First-principles data

According to r²SCAN, the Ge_{P} defect (site 2 of 2) in In₅P₃As₂ (C2/m) (1 of 9 replaced) has a density of states within about 0.4 eV of the Fermi level of 0.465 states/eV per atom.
According to AM05, the neutral Ag_{Al} defect in AlAg₅ (P4/mmm) (Ag-rich limit, 24-atom supercell) (remark: doubtful: it includes the strain energy of another functional's geometry) has a formation energy of -0.10 eV.
At the PBEsol level, CaMg2Cu4 (I4/mcm) shows a formation energy of -0.07 eV per atom.
At the HSE06 level, Pb₃MgS₃Se(010) (Cm) (d_slab = 4.1 Å) shows a computed band gap of 2.82 eV.
According to PBEsol, Ag3PTe2S2 (Pc) has a formation energy of -0.04 eV per atom.
At the PBEsol level, Ga₂RhSr₆(101̄0) (P6̄2m) (d_slab = 15.3 Å) shows a work function of 2.58 eV.
According to r²SCAN, RhIrTa(101̄0) (P6₃/mmc) (d_slab = 15.2 Å) has a density of states within about 0.2 eV of the Fermi level of 0.647 states/eV per atom.
At the r2SCAN+SOC level, the (101) surface of Au4Cu (I4/mmm) (11.3 Å film) shows a density of states within about 0.2 eV of the Fermi level of 0.297 states/eV per atom.
At the HSE06 level, the neutral Vac_{La} defect (site 1 of 3) in SnPt₂La₅ (Fmmm) (32-atom supercell, referenced to the pure elements) (remark: doubtful: it includes the strain energy of another functional's geometry) shows a formation energy of 1.13 eV.
According to r2SCAN+rVV10+SOC, Sn substituting for Pb (7-fold site) in Pb2STe (R3m) (1 in 14) has a computed widest gap near the Fermi level of 0.464 eV and a computed gap between filled and empty levels of 0.464 eV.
At the PET-OMAD-S (machine-learned potential) level, MoV₂Nb (P4/mmm) shows a formation energy of -0.05 eV per atom.
According to HSE03, AlGaBAs₃ (Imm2) has a computed smallest direct gap of 1.268 eV.